Mg3IrO6 (R-3, no. 148); DFT-HSE06; calculated least direct gap 1.94 eV
CaNiIn4 (Cmcm, no. 63); anisotropic Eliashberg theory in r²SCAN; superconducting temperature by anisotropic Eliashberg theory in r2SCAN, with any correction for spin-orbit coupling 0.0 K